Sn2Cd2PbSeTe4 in Cmmm by DFT-r2SCAN (remark: doubtful: the cell and its end members may not have kept one structure) => excess enthalpy over a mechanical mixture of I4/mmm Sn2Pb3SeTe4 and I4/mmm Sn2Cd3SeTe4 9.383 meV atom⁻¹
Sn4Cd5PbSe2Te8 in Amm2, No. 38 by mBEEF (remark: doubtful: it includes the strain energy of another functional's geometry) => excess enthalpy over a mechanical mixture of I4/mmm Sn2Pb3SeTe4 and I4/mmm Sn2Cd3SeTe4 4.549 meV atom⁻¹